First-principles data

Crystal  Space group  Case  Method  Result
TlWSbO6  Ima2  -  r2SCAN+rVV10  total magnetic moment per atom 0.00 μB/atom
MoSc2O6  P321, #150  -  PBE0  total magnetic moment per atom 0.00 μB/atom
Sr3Ga2O6  R-3  (11-20) surface  r2SCAN meta-GGA  E_surf 1.03 J m⁻²
double perovskite TaInBa2O6  -  -  r2SCAN0  formation enthalpy -3.01 eV atom⁻¹
Ta2SrLiO6F  Imma, #74  -  r2SCAN meta-GGA  bulk modulus 146 GPa
AuBr2  C2/m, #12  -  r2SCAN+rVV10  bulk modulus 20 GPa
HfYN2  R-3m, #166  -  r2SCAN, with independent particles  film extinction coefficient at 193 nm 1.11; refractive index n of the film at 193 nm 2.43; film thickness required to reach an optical density of 3 at 193 nm 93 nm
InSbSe  C2/m, #12  -  r2SCAN+rVV10  ρ_calc 5.75 g/cm³; ΔE vs. competing phases 124 meV atom⁻¹; cohesive energy (E_coh) 3.03 eV atom⁻¹
Cu3SI2  Imm2  -  r2SCAN meta-GGA  volume 23.6 Å³/atom
rammelsbergite (NiAs2)  -  -  DFT (PBEsol)  ρ_ph(300 K) along the most conductive axis 14.59 uOhm cm; ρ_max/ρ_min over crystal directions 1.24; electron-phonon resistivity at 77 K in the Ziman approximation 2.28 uOhm cm; temperature coefficient of resistivity (TCR) due to electron-phonon scattering at 300 K 0.371 % per K; Drude scattering time τ at 300 K 15.2 fs; Drude plasma frequency ω_p from PBEsol 4.49 eV
MgSb2O4  P42/mbc  -  r2SCAN meta-GGA  ε_s 9.1
Ag3NaO4  P2/m, #10  -  r2SCAN meta-GGA  computed bandgap 0.00 eV
Cu7Ag  P4/mmm  spin-orbit: if heavy  r2SCAN meta-GGA  logarithmic average phonon frequency ω_log in r2SCAN, including any spin-orbit correction 15.9 meV; λ × mean-squared phonon energy 51 meV²
Ni4Fe(001) surface  I4/m, #87  -  r2SCAN meta-GGA  E_surf 2.51 J m⁻²
Al3CuCo  P3m1, #156  -  r2SCAN meta-GGA  volume 13.9 Å³/atom
ZnBa2S3  Pnma, #62  -  r2SCAN meta-GGA  bulk modulus 45 GPa